First-principles data

PBEsol+DMFT predicts that rhombohedral CoAgAl5 (R3m) (keeping the CoCuAl5 lattice) has a calculated band gap Eg of 0.00 eV.